| Formula | Symmetry | Functional | CIELAB lightness L* | CIELAB a* | CIE b* | CIELAB chroma C* |
|---|---|---|---|---|---|---|
| LaNi$_2$SbAs | P4/nmm, no. 129 | DFT-r2SCAN | 74 | -2 | 5 | 5 |
| La$_2$RhIrSn$_4$ | Amm2, no. 38 | DFT-r2SCAN | 73 | 1 | 7 | 7 |
| V6W5Mo | Immm | DFT-r2SCAN | 80 | 0.00 | 1 | 1 |
| NaZr$_2$AsTe$_2$ | R$\bar{3}$m, no. 166 | r2SCAN+rVV10 | 64 | 1 | 0.00 | 1 |
| HfPt$_2$Cu | Pmmn, no. 59 | DFT-r2SCAN | 78 | 1 | 2 | 2 |
| LaNi$_2$Ge$_2$ | P4/nmm, no. 129 | DFT-r2SCAN | 73 | -2 | 8 | 8 |
| Ca$_3$Ga$_4$Al$_7$ | C2/m, no. 12 | DFT-r2SCAN | 83 | 0.00 | -2 | 2 |
| Eu$_3$HgO | Pm$\bar{3}$m, no. 221 | r2SCAN+rVV10 | 73 | -7 | 6 | 9 |
| Nb$_2$Pd$_8$As | Immm, no. 71 | DFT-r2SCAN | 81 | 0.00 | 2 | 2 |
| Ti3Fe2Ga3 | P-62m | DFT-r2SCAN | 78 | 1 | 2 | 2 |
| SrCaNi$_4$Ge$_2$ | P$\bar{6}$m2, no. 187 | DFT-r2SCAN | 72 | 4 | -4 | 6 |
| Hf$_6$CoBi$_2$ | P$\bar{6}$2m, no. 189 | DFT-r2SCAN | 76 | 1 | 2 | 3 |
| MgZr$_3$Co$_4$ | R$\bar{3}$m, no. 166 | DFT-r2SCAN | 76 | 0.00 | -2 | 2 |
| ScZrGa$_6$ | P4/mmm, no. 123 | DFT-r2SCAN | 83 | -1 | -2 | 2 |
| V$_3$Mn$_2$Ru | P4/mmm, no. 123 | DFT-r2SCAN | 78 | 2 | 2 | 3 |
| AgMn$_4$S$_8$ | F$\bar{4}$3m, no. 216 | DFT-r2SCAN | 66 | 3 | -2 | 4 |
| Cm3CoAl3Ge2 | P-62m | DFT-r2SCAN | 77 | 1 | 0.00 | 1 |
| Zr$_3$Ni$_7$As$_4$ | C2/m, no. 12 | DFT-r2SCAN | 76 | 1 | 1 | 2 |
| La$_5$Ag$_4$Au | P4/mmm, no. 123 | DFT-r2SCAN | 79 | -9 | 10 | 13 |
| Ca$_2$Ni$_3$CuSi$_4$ | P$\bar{4}$m2, no. 115 | DFT-r2SCAN | 79 | 2 | 10 | 10 |
| Rb$_2$Mg$_5$Tl$_3$ | I4/mmm, no. 139 | DFT-r2SCAN | 82 | 1 | -1 | 2 |
| Mg2Pd5Zn5 | C2/m | DFT-r2SCAN | 85 | 1 | 18 | 18 |
| Ba$_6$P$_2$Br$_3$Cl | C2/m, no. 12 | r2SCAN+rVV10 | 46 | -7 | -2 | 7 |
| In$_7$Ga$_3$Sn$_2$ | P2/m, no. 10 | DFT-r2SCAN | 91 | 0.00 | -1 | 1 |